Calculated properties

[DFT-r2SCAN] Cr2MnGe [P4/mmm]: ΔH_f = -0.03 eV per atom
[r2SCAN+rVV10] Mo(NH3)4O(OH)·2H2O [Cm]: compression modulus = 26 GPa
[DFT-r2SCAN] Ba2GeO3 [P21/m]: volume per atom = 19.2 Å³/atom
[r2SCAN+rVV10] CuInZrTe4 [Cmcm]: net magnetic moment μ = 0.00 μB/atom
[DFT-r2SCAN] Y2Fe4SnGe3 [Amm2]: net magnetic moment μ = 1.06 μB/atom
[DFT-r2SCAN] HfNbNi2 [R3m]: theoretical density = 11.03 g/cc, decomposition energy ΔE_d (compound minus competing phases) = 73 meV/atom, cohesive energy of the solid = 5.83 eV per atom, electronic DOS g(E_F) = 0.86 per eV per atom
[DFT-r2SCAN] ZrNiCu2 [P4/mmm]: theoretical density = 8.15 g/cc, decomposition energy ΔE_d (compound minus competing phases) = 286 meV/atom, cohesive energy of the solid = 4.52 eV per atom, electronic DOS g(E_F) = 0.85 per eV per atom
[DFT-r2SCAN] MoCoPt2 [C2/m] (remark: the magnetic order is undecided): site magnetic moment (max.) = 2.14 μB, μ_0M = 0.42 T, magnitude of the spin polarisation of the Fermi-level density of states = 17 %, magnetic energy difference ΔE = E_other − E_FM (lowest-energy other order) = 0.0 meV per magnetic atom
[DFT-r2SCAN] Gd2MgO4 [Cmce]: ΔH_f = -3.35 eV per atom
[DFT-r2SCAN] MnNb2N3 [Cmcm]: theoretical density = 7.53 g/cc, decomposition energy ΔE_d (compound minus competing phases) = 20 meV/atom, cohesive energy of the solid = 6.15 eV per atom, electronic DOS g(E_F) = 0.15 per eV per atom
[DFT-r2SCAN] Na2CoSn5 [C2]: net magnetic moment μ = 0.00 μB/atom
[r2SCAN+rVV10] Bi2SnS5 [C2/m]: volume per atom = 24.7 Å³/atom
[DFT-r2SCAN] SrAl3Ge2 [P-3m1]: theoretical density = 4.15 g/cc, decomposition energy ΔE_d (compound minus competing phases) = 176 meV/atom, cohesive energy of the solid = 3.62 eV per atom, electronic DOS g(E_F) = 0.33 per eV per atom
[r2SCANh] NaCa2YFe2Nb2O12 [Cc]: net magnetic moment μ = 0.00 μB/atom
[DFT-r2SCAN] ScSbO4 [P2/c], (11-1) surface: E_vac − E_VBM = 7.35 eV
[DFT-r2SCAN] Mn5Fe2S8 [I4/mmm]: volume per atom = 17.3 Å³/atom
[DFT-PBEsol] (102)-oriented Fe2Ni surface [I4/mmm]: surface energy γ = 2.78 J/m2
[DFT-r2SCAN] Ti2CuSn [I4/mmm]: net magnetic moment μ = 0.00 μB/atom
[DFT-r2SCAN] Rh3Te8 [P2/m]: exothermicity of reaction with solid S = 0.16 eV per S atom
[DFT-r2SCAN] BaLaNiRuO6 [R3]: net magnetic moment μ = 0.00 μB/atom
[DFT-r2SCAN] GaRuNbO6 [P-1]: theoretical density = 6.24 g/cc, decomposition energy ΔE_d (compound minus competing phases) = 43 meV/atom, cohesive energy of the solid = 5.69 eV per atom
[HSE06, with r2SCAN's spin-orbit correction] SrAu2S2 [I41/amd], light: 405, lifetime: 1, gap: HSE06, bands: semilocal: calculated band-gap energy (E_g) in the PV cell = 2.31 eV
[diffusion Monte Carlo on cohesion (with LDA's fixed nodes)] CaBe2N2 [I4/mcm]: cohesive energy E_coh from diffusion quantum Monte Carlo = 4.90 eV per atom
[DFT-r2SCAN] BaSrYTaO6 [P21]: optical dielectric constant calculated with r2SCAN = 4.16